DFT results

HSE06 gives O4SnZr (space group P2/c, No. 13) a calculated smallest direct gap of 5.47 eV, a calculated energy gap including spin-orbit interaction of 5.30 eV, a density of 6.25 g/cc and an energy above the lowest-energy combination of other phases of 37 meV atom⁻¹.
HSE06 predicts that MgB2C2 (space group Pnnm) has a calculated smallest direct gap of 2.62 eV.
HSE06 predicts that B2ClLaO4 (space group P-1, No. 2) has a calculated smallest direct gap of 6.69 eV and a calculated energy gap including spin-orbit interaction of 6.69 eV.
HSE06 predicts that Dy2O2(CN2) (space group P-3m1) (remark: 4f levels left out) has a calculated smallest direct gap of 5.18 eV.
HSE06 gives O4Y2 (space group C2/m, No. 12) a calculated smallest direct gap of 5.94 eV.
HSE06 predicts that wittichenite-type Cu3S3Sb has a calculated smallest direct gap of 2.10 eV and a calculated energy gap including spin-orbit interaction of 1.83 eV. As measured, Cu3S3Sb (I-43m) has a band gap of 1.0 eV (approximate).
HSE06 predicts that Cd2InNaS4 (space group Cm, No. 8) has a calculated smallest direct gap of 2.23 eV, a density of 3.91 g/cc and an energy above the lowest-energy combination of other phases of 42 meV atom⁻¹.
PBE0 gives CsF6LaPb (space group P3, No. 143) a calculated smallest direct gap of 7.38 eV, a density of 6.26 g/cc and an energy above the lowest-energy combination of other phases of 30 meV atom⁻¹.
HSE06 gives CuCd2GaTe4 (space group I-4) a calculated smallest direct gap of 1.26 eV, a calculated energy gap including spin-orbit interaction of 1.00 eV, a density of 5.77 g/cc and an energy above the lowest-energy combination of other phases of 12 meV atom⁻¹.
r2SCANh predicts that Rb2Mo(O2)4 (space group P21/c) has a calculated smallest direct gap of 2.94 eV, a calculated energy gap including spin-orbit interaction of 2.88 eV, a density of 3.71 g/cc and an energy above the lowest-energy combination of other phases of 299 meV atom⁻¹.
r2SCAN0 predicts that Ba4O6Pt (space group R-3c, No. 167) has a calculated smallest direct gap of 4.51 eV, a density of 7.36 g/cc and an energy above the lowest-energy combination of other phases of -28 meV atom⁻¹.
HSE06 gives Mg2AsN3 (space group Cmc21) a calculated smallest direct gap of 4.05 eV.
HSE06 gives CaLaMnNbO6 (space group P2_1, No. 4) a calculated smallest direct gap of 3.40 eV.
HSE06 predicts that white phosphorus (space group P-1, No. 2) has a calculated smallest direct gap of 3.80 eV. Experiment gives it a band gap of 1.9 eV (fibrous red phosphorus).
HSE06 gives Li2Zn3F8 (space group C2/m) a calculated smallest direct gap of 7.16 eV.
HSE06 gives BaNd2O4 (space group Pnma, No. 62) (remark: 4f levels left out) a calculated smallest direct gap of 4.54 eV.